monoclinic ZnNbO₃F [C2/m] was studied in DFT-r2SCAN, where its modulus of rigidity equals 31.6 GPa, its Young's modulus E equals 87.9 GPa, its lateral contraction ratio ν equals 0.39, its volumetric mass density equals 4.66 g/cm^3, its bulk modulus (K) equals 134 GPa and its universal anisotropy index A^U equals 3.8.
Ti₂InC MAX phase was studied in DFT-r2SCAN, where its modulus of rigidity equals 106 GPa, its Young's modulus E equals 253 GPa, its lateral contraction ratio ν equals 0.19, its volumetric mass density equals 6.15 g/cm^3, its bulk modulus (K) equals 138 GPa and its universal anisotropy index A^U equals 0.07. In the lab, it shows a density of 6.2 g/cm³ (theoretical density from lattice parameters) and a bulk modulus of 148 GPa (MAX phase).
monoclinic Er₂FeSi₂ [C2/m] was studied in DFT-r2SCAN, where its modulus of rigidity equals 72.5 GPa, its Young's modulus E equals 175 GPa, its lateral contraction ratio ν equals 0.21, its volumetric mass density equals 7.93 g/cm^3, its bulk modulus (K) equals 99.3 GPa and its universal anisotropy index A^U equals 0.12.
Within r2SCAN+rVV10, Y3InP [Pnma] is found to have a modulus of rigidity of 38.9 GPa, a Young's modulus E of 97.1 GPa, a lateral contraction ratio ν of 0.25, a volumetric mass density of 5.10 g/cm^3, a bulk modulus (K) of 63.4 GPa and a universal anisotropy index A^U of 0.61.